Compound; Case; Theory; Remark; Initial-state Ga 1s binding-energy shift (relative to its element's mean in the defect-free film) [eV]; Initial-state Ga 1s binding-energy shift (relative to the same atom without the defect) [eV]
non-crystalline In–Ga–Zn oxide with [In]:[Ga]:[Zn] = 1:3:2; "Ga atom (bonded to 4 O; 3.69 Å from the defect) at an O vacancy with one H 3.8 Å away (charge -1; as H on metal; the missing O was bonded to 3 Ga; the metals nearest to the vacant site are Ga at 1.4 Å, In at 2.1 Å, Zn at 2.4 Å, Ga at 3.3 Å and Ga at 3.4 Å)"; r²SCAN; "not checked against measurements; a learned potential made the glass; metals trap two of the electrons, and in HSE06 such forms are almost never as stable as charge +1; without the cell's charged background, about 0.2 eV higher per unit of positive charge; with the core hole its sign may differ"; -0.22; -0.07
amorphous Ga-Zn mixed oxide with a molar Ga-to-Zn ratio of 1:1; "Ga atom (bonded to 4 O; 3.65 Å from the defect) at an O vacancy holding one H (charge +1; as H on metal; the missing O was bonded to 1 Ga and 3 Zn; nearest metals Zn at 2.0 Å, Zn at 2.0 Å, Ga at 2.1 Å, Zn at 2.1 Å and Ga at 3.2 Å)"; r²SCAN; "not checked against measurements; a learned potential made the glass; without the cell's charged background, about 0.2 eV higher per unit of positive charge; with the core hole its sign may differ"; 0.47; 0.19
Ga2O3 (amorphous); "Ga atom (with a share of the trapped electrons; neighbours O at 1.89, 1.91 and 2.00 Å; nearest metal Ga at 2.46 Å; 2.48 Å from the defect) at interstitial H (charge -1; as a hydroxyl; nearest metals Ga at 2.5 Å, Ga at 2.6 Å, Ga at 3.1 Å, Ga at 3.1 Å and Ga at 3.2 Å)"; r²SCAN; "not checked against measurements; a learned potential made the glass; metals trap two of the electrons; includes a lasting rearrangement of the glass; without the cell's charged background, about 0.2 eV higher per unit of positive charge; with the core hole its sign may differ"; -0.31; -0.34
amorphous In-Ga-Zn oxide (In:Ga:Zn = 2:3:1); "Ga atom (with a share of the trapped electrons; neighbours O at 1.90, 1.94 and 1.96 Å; nearest metal In at 2.65 Å; 4.07 Å from the defect) at interstitial H (charge -1; as a hydroxyl; nearest metals Ga at 2.3 Å, Ga at 2.4 Å, In at 2.7 Å, In at 2.8 Å and In at 3.0 Å)"; r²SCAN; "not checked against measurements; a learned potential made the glass; metals trap two of the electrons, and in HSE06 such forms are almost never as stable as charge +1; includes a lasting rearrangement of the glass; without the cell's charged background, about 0.2 eV higher per unit of positive charge; with the core hole its sign may differ"; 0.12; 0.44